{"compound": "O vacancy with 2 La in place of Hf and Zr beside it near the interface of orthorhombic Hf0.5Zr0.5O2(100) on amorphous SiO2", "system": "0.3 Å deep in the o-phase Hf0.5Zr0.5O2, relative to interface 1", "method": "HISS", "remark": "one site in one model; a hybrid's energy for a metal is a doubtful reference; not checked against measurements", "passivation reaction energy (negative if exothermic) exchanging atoms with double hcp La, hcp Hf and hcp Zr (Fermi level at mid-gap of orthorhombic Hf0.5Zr0.5O2) [eV]": 1.97}